{"compound": "AlB2-type TaB2", "space_group": "No. 191", "measured": "density = 12.58 g/cm³, a = 3.097, c = 3.225 Å (C32, 66.3 at% B)", "method": "PBEsol", "ρ_calc [g/cm3]": 12.39, "avg. NN distance rNN [Å]": 1.997, "unit cell dimension a [Å]": 3.089, "c lattice constant [Å]": 3.284, "mean distance between the tantalum site and the 12 closest atoms [Å]": 2.425}